{"compound": "As for Ge in plane 5 (site 3, with 2 Ge and 2 Si as neighbours) at a contact of amorphous Ti0.50(Si,Ge)0.50 on Si0.5Ge0.5, sample 22", "method": "r²SCAN", "volume change on adding the dopant [Å3]": 1.71, "residual energy after dopant removal [eV]": 0.00079, "size of the volume change retained after the dopant is taken out [Å3]": 0.40}
{"compound": "Ru(20-23) GB with O_i at site 3", "method": "r2SCAN (our DFT code, on a learned potential's structure, mesh ang: 32)", "E_seg per defect [eV]": -1.01}
{"compound": "chemisorbed O on 1 ML Rh/Ir(111) after dosing 100 L of O₂ at 600 K", "method": "the mean of r2SCAN and BEEF-vdW", "incremental adsorption energy per atom for the last O atoms [eV]": -1.04, "integral adsorption energy per O atom [eV]": -1.68}
{"compound": "O₂ on +2%-strained Ru(0001) at an oxygen coverage of 3/4 ML", "method": "BEEF-vdW (Quantum ESPRESSO)", "E_act (O₂ diss.) [eV]": 0.21, "energy of dissociative adsorption of O₂ [eV]": -3.34, "initial work function before O₂ adsorbs [eV]": 6.64}
{"compound": "a (10-11) grain boundary in Ru with C for its roomy atom, in a 2-fold cell", "method": "r2SCAN (CP2K, on a learned potential's structure, mesh ang: 28, transmission mesh ang: 130)", "grain boundary specific resistivity [fΩ m²]": 0.748}
{"compound": "Σ11(332) grain boundary in Cu with S in hole 1 and C in hole 3 and its roomy atom taken out and S for its tight atom", "method": "r2SCAN (our DFT code, on a learned potential's structure)", "grain boundary specific resistivity [fΩ m²]": 1.095}
{"compound": "C-for-Si substitution in layer 2 of a-Ti₀.₅₀Si₀.₅₀/Si interface sample 14 (site 4, NN: 3 Ti + 3 Si)", "method": "r2SCAN (our DFT code, unrelaxed)", "E_seg (bulk → site) [eV]": 0.16, "ΔSBH for electrons [eV]": -0.019}
{"compound": "P for Si in plane 2 (site 1, with 4 Si as neighbours) at a contact of amorphous Co0.50Si0.50 on Si, sample 2", "method": "r²SCAN", "volume change on adding the dopant [Å3]": -1.45, "residual energy after dopant removal [eV]": -5e-05, "size of the volume change retained after the dopant is taken out [Å3]": 0.23}